DFT results

At the HSE06 (partly with r²SCAN force constants) + T-matrix and Boltzmann transport level, the point defect $\mathrm{Ta_{Al}}$ in sapphire (Al$_{2}$O$_{3}$) (RTA at 300 K, 1×10^20 uncharged defects per cm³, each with 2 unpaired electrons) (remark: the same calculation in r2SCAN missed its lab check; leaves out scattering by the defect's spin or reorientation; may not be converged in the phonon mesh; the force constants are rough) shows a frequency below which phonons carry 50% of the heat of 5.4 THz and a phonon MFP at 50% thermal conductivity accumulation of 25 nm.
At the PBEsol (partly with r²SCAN force constants) + T-matrix and Boltzmann transport level, the point defect $\mathrm{Zr_{Al}}$ in AlN (defect charge -1, spin moment 2 μ$_{B}$, concentration 1·10²⁰ cm⁻³, RTA solution at T = 300 K, neglecting scattering by free electrons and holes) (remark: the same calculation in r2SCAN missed its lab check on dopants that give free carriers; the defect's scattering is probably a little low; leaves out scattering by the defect's spin or reorientation; from a small supercell, whose images affect the defect strongly) shows a frequency below which phonons carry 50% of the heat of 3.2 THz and a phonon MFP at 50% thermal conductivity accumulation of 98 nm.
According to HSE06 (partly with r²SCAN force constants) + T-matrix and Boltzmann transport, B on Ga's site in alpha-Ga2O3 [R-3c] (charge +4, B relaxed off the site, no free-carrier scattering, 1e20 defects/cm³, 300 K, relaxation-time approximation) (remark: the same calculation in r2SCAN missed its lab check on dopants that give free carriers; the defect's scattering is probably a little low; rough, as an atom is too loosely held to be harmonic) has a frequency below which phonons carry 50% of the heat of 3.2 THz and a phonon MFP at 50% thermal conductivity accumulation of 15 nm.
According to r²SCAN + T-matrix and Boltzmann transport, the point defect $\mathrm{Si_{Se}}$ in ZnSe (RTA at 300 K, 1×10^20 uncharged defects per cm³, each with 2 unpaired electrons) (remark: this method missed its lab check; leaves out scattering by the defect's spin or reorientation; rough, as its electronic state depends on the k-points) has a frequency below which phonons carry 50% of the heat of 1.9 THz and a phonon MFP at 50% thermal conductivity accumulation of 48 nm.
At the r²SCAN + T-matrix and Boltzmann transport level, interstitial Co in zinc-blende BP [F-43m] (charge +1, 2 unpaired electrons, no free-carrier scattering, 1e20 defects/cm³, 300 K, relaxation-time approximation) (remark: this method missed its lab check on dopants that give free carriers; leaves out scattering by the defect's spin or reorientation) shows a frequency below which phonons carry 50% of the heat of 3.6 THz and a phonon MFP at 50% thermal conductivity accumulation of 410 nm.
According to PBEsol (partly with r²SCAN force constants) + T-matrix and Boltzmann transport, interstitial Cl in zinc-blende GaAs [F-43m] (charge +1, no free-carrier scattering, 1e20 defects/cm³, 300 K, relaxation-time approximation) (remark: the same calculation in r2SCAN missed its lab check on dopants that give free carriers; the defect's scattering is probably a little low; from a small supercell, whose images affect the defect strongly; rough, as an atom is too loosely held to be harmonic) has a frequency below which phonons carry 50% of the heat of 1.4 THz and a phonon MFP at 50% thermal conductivity accumulation of 100 nm.
At the r²SCAN + T-matrix and Boltzmann transport level, the point defect $\mathrm{W_{C}}$ in cubic diamond (C) (charge state +2, off-center W, free-carrier scattering neglected, defect concentration 1×10²⁰ cm⁻³, 300 K, RTA) (remark: this method missed its lab check on dopants that give free carriers) shows a frequency below which phonons carry 50% of the heat of 12 THz and a phonon MFP at 50% thermal conductivity accumulation of 89 nm.
According to HSE06 (partly with r²SCAN force constants) + T-matrix and Boltzmann transport, the point defect $\mathrm{Ir_{C}}$ in 4H-SiC (4H phase, Ir displaced from the quasi-cubic C site on relaxation, -1 charge state, 1×10²⁰ defects per cm³, without phonon-electron scattering, at 300 K in the relaxation time approximation) (remark: the same calculation in r2SCAN missed its lab check on dopants that give free carriers; the defect's scattering is probably a little low; from a small supercell, whose images affect the defect strongly) has a frequency below which phonons carry 50% of the heat of 4.7 THz and a phonon MFP at 50% thermal conductivity accumulation of 110 nm.
At the HSE06 (partly with r²SCAN force constants) + T-matrix and Boltzmann transport level, the point defect $\mathrm{P_{O}}$ in c-In$_{2}$O$_{3}$ (RTA at 300 K, 1×10²⁰ cm⁻³ defects in the +3 charge state, P displaced on relaxation into an interstitial–vacancy-like pair, without phonon–carrier scattering) (remark: the same calculation in r2SCAN missed its lab check on dopants that give free carriers; the defect's scattering is probably a little low) shows a frequency below which phonons carry 50% of the heat of 1.2 THz and a phonon MFP at 50% thermal conductivity accumulation of 150 nm.
At the HSE06 (partly with r²SCAN force constants) + T-matrix and Boltzmann transport level, interstitial B in diamond-cubic Ge [Fd-3m] (charge -1, no free-carrier scattering, 1e20 defects/cm³, 300 K, relaxation-time approximation) (remark: the same calculation in r2SCAN missed its lab check on dopants that give free carriers; rough, as its electronic state depends on the k-points) shows a frequency below which phonons carry 50% of the heat of 0.86 THz and a phonon MFP at 50% thermal conductivity accumulation of 980 nm.
According to PBEsol (partly with r²SCAN force constants) + T-matrix and Boltzmann transport, the point defect $\mathrm{P_{i}}$ in AlAs (charge state -1, free-carrier scattering neglected, defect concentration 1 × 10²⁰ cm⁻³, T = 300 K, RTA) (remark: the same calculation in r2SCAN missed its lab check on dopants that give free carriers; the defect's scattering is probably a little low; from a small supercell, whose images affect the defect strongly) has a frequency below which phonons carry 50% of the heat of 1.5 THz and a phonon MFP at 50% thermal conductivity accumulation of 160 nm.
According to HSE06 (partly with r²SCAN force constants) + T-matrix and Boltzmann transport, the point defect $\mathrm{Mo_{B}}$ in cubic BAs [F-43m, no. 216] (1 × 10²⁰ cm⁻³ neutral defects, each with 1 unpaired spin, at 300 K within the RTA) (remark: the same calculation in r2SCAN missed its lab check; leaves out scattering by the defect's spin or reorientation; rough, as its electronic state depends on the k-points) has a frequency below which phonons carry 50% of the heat of 3.6 THz and a phonon MFP at 50% thermal conductivity accumulation of 160 nm.
According to r²SCAN + T-matrix and Boltzmann transport, the point defect $\mathrm{Sn_{Te}}$ in ZnTe (charge state -2, free-carrier scattering neglected, defect concentration 1 × 10²⁰ cm⁻³, T = 300 K, RTA) (remark: this method missed its lab check on dopants that give free carriers; the defect's scattering is probably a little low; the change in the bonds probably reaches beyond the atoms calculated) has a frequency below which phonons carry 50% of the heat of 0.91 THz and a phonon MFP at 50% thermal conductivity accumulation of 420 nm.
According to PBEsol (partly with r²SCAN force constants) + T-matrix and Boltzmann transport, the point defect $\mathrm{Au_{In}}$ in InAs (RTA at 300 K, 1×10^20 uncharged defects per cm³, each with 2 unpaired electrons) (remark: the same calculation in r2SCAN missed its lab check; leaves out scattering by the defect's spin or reorientation; from a small supercell, whose images affect the defect strongly; the host's gap nearly or wholly closes in this functional) has a frequency below which phonons carry 50% of the heat of 0.79 THz and a phonon MFP at 50% thermal conductivity accumulation of 160 nm.
At the PBEsol (partly with r²SCAN force constants) + T-matrix and Boltzmann transport level, the point defect $\mathrm{Ru_{i}}$ in Si (RTA at 300 K, 1×10^20 uncharged defects per cm³, each with 2 unpaired electrons) (remark: the same calculation in r2SCAN missed its lab check; leaves out scattering by the defect's spin or reorientation; from a small supercell, whose images affect the defect strongly) shows a frequency below which phonons carry 50% of the heat of 1.3 THz and a phonon MFP at 50% thermal conductivity accumulation of 1200 nm.
According to r²SCAN + T-matrix and Boltzmann transport, B on O's site in ZnInGaO4 [R3m] (ordered model, (3 Ga + 1 Zn)-coordinated O site, charge +3, B relaxed off the site, like an interstitial beside a vacancy, no free-carrier scattering, 1e20 defects/cm³, 300 K, relaxation-time approximation) (remark: this method missed its lab check on dopants that give free carriers; the defect's scattering is probably a little low; the real, disordered material conducts heat much less well; its structure depends on the supercell's size) has a frequency below which phonons carry 50% of the heat of 1.2 THz and a phonon MFP at 50% thermal conductivity accumulation of 360 nm.
According to HSE06 (partly with r²SCAN force constants) + T-matrix and Boltzmann transport, the point defect $\mathrm{As_{O}}$ in rutile SnO$_{2}$ [P4$_{2}$/mnm, no. 136] (RTA at 300 K, 1×10²⁰ cm⁻³ defects in the +3 charge state, As displaced on relaxation into an interstitial–vacancy-like pair, without phonon–carrier scattering) (remark: the same calculation in r2SCAN missed its lab check on dopants that give free carriers; the defect's scattering is probably a little low) has a frequency below which phonons carry 50% of the heat of 2.3 THz and a phonon MFP at 50% thermal conductivity accumulation of 34 nm.
According to PBEsol (partly with r²SCAN force constants) + T-matrix and Boltzmann transport, the point defect $\mathrm{Co_{Ga}}$ in GaSb (defect charge -1, spin moment 3 μ$_{B}$, concentration 1·10²⁰ cm⁻³, RTA solution at T = 300 K, neglecting scattering by free electrons and holes) (remark: the same calculation in r2SCAN missed its lab check on dopants that give free carriers; the defect's scattering is probably a little low; leaves out scattering by the defect's spin or reorientation; the host's gap nearly or wholly closes in this functional) has a frequency below which phonons carry 50% of the heat of 1.1 THz and a phonon MFP at 50% thermal conductivity accumulation of 450 nm.